[r²SCAN] HfMoN in P4/nmm: net magnetic moment = 0.00 μB per atom
[r2SCAN+rVV10 with HSE06 band edges] Cmcm CsCuO (110) on top of Pbcn BiVO₄ (001): valence offset (film less substrate) = 2.93 eV, conduction offset (film less substrate) = 1.57 eV
[HSE] Ga3O3(PO4) in R3m: computed least direct gap = 5.43 eV, computed band gap with spin-orbit coupling = 5.43 eV
[r2SCAN+rVV10] Pnma Sr₃GeO (010) deposited on P4₃2₁2 Y₂Ge₂O₇ (001): shortest distance across = 2.13 Å
[r2SCAN+rVV10] Pm-3n V3Ge(111) on P-62m Pd2Si(0001): work of separation = 4.61 J/m², shortest distance across = 2.54 Å, contact potential = -0.628 eV
[HSE06 + SOC] junction between InP and Al0.25In0.75P, coherently strained to (001)-oriented Al0.25In0.75P: electron barrier from the first layer into the second = 0.346 eV, hole barrier from the first layer into the second = 0.207 eV, computed first layer's gap = 1.41 eV, computed second layer's gap = 1.96 eV
[r2SCAN+rVV10] I4/mmm Pt2Si(101) on Fd-3m LaMg2(111): work of separation = 3.10 J/m², shortest distance across = 2.57 Å, contact potential = 1.93 eV
[r2SCAN+rVV10 with HSE06 band edges] GeI₂/HgI₂ van der Waals heterostructure (remark: this method failed a lab check: barrier for holes): hole barrier from the lower sheet into the upper = -0.199 eV